Simulation summary

Arsenic replacing oxygen in baddeleyite-type hafnium dioxide (3-coordinate O site, mean O–Hf bond length 2.08 Å, spin-only moments 1 μB (charge +2) and 0 μB (charge +1), charge +1 in a higher-lying local minimum) was studied in DD-r2SCAN (remark: it has rearranged away from the named sites; one charge is never the lowest (negative U); such values missed their lab check), where its relaxation energy (charge +2, from the geometry of charge +1) equals 0.94 eV, its Huang Rhys factor (charge +2, from the geometry of charge +1) equals 23, its effective phonon energy (charge +2, along the +2/+1 configuration coordinate) equals 33 meV, its relaxation energy (charge +1, from the geometry of charge +2) equals 0.96 eV, its Huang Rhys factor (charge +1, from the geometry of charge +2) equals 24 and its effective phonon energy (charge +1, along the +2/+1 configuration coordinate) equals 34 meV.
The initial uptake of SiH4 with no inhibitor on bare Si(100), with buckled dimers (p(2×2)) versus amorphous Si2N2O with 1.7 NH2, 3.4 OH and 3.4 NH per nm² (10 Pa precursor partial pressure) was studied in transition-state theory on rev-vdW-DF2//r2SCAN+rVV10 (no better than guessing on published processes) (remark: this method missed its lab check on sticking probabilities; first steps on ideal surfaces, not a film's selectivity; one patch of a glass that a learned potential made; the limits are for a further step that takes 1 s or no time; the slab has a lower form; this approach missed its lab check on selectivity), where its lower limit of log10 of the uptake rate on bare Si over that on Si2N2O (600 °C) equals 4.9 and its upper limit of log10 of the uptake rate on bare Si over that on Si2N2O (600 °C) equals 6.4.
Within PBE0-D3(BJ), gaseous B(NHMe)3 is found to have a dipole moment of 0.48 D, a HOMO energy of -6.07 eV, a calculated HOMO-LUMO gap of 5.89 eV, a zero-point energy of 444.6 kJ/mol, a standard entropy at 298 K of 403 J/(mol K) and a harmonic wavenumber of the strongest infrared band of 1557 cm-1.
Si–Si bond cleavage by water in the Si cluster model SiF3-SiH3 in the aqueous phase (3 additional explicit water molecules, pure water, associative mechanism) was studied in ωB97M-V/SMD//B3LYP-D4 (remark: this method missed its lab check), where its Gibbs energy barrier at 25 °C (largest rise from the reactants or any minimum reached first) equals 99.2 kJ/mol and its log10 of the Eyring rate per bond in s⁻¹ (25 °C, in pure water) equals -4.6.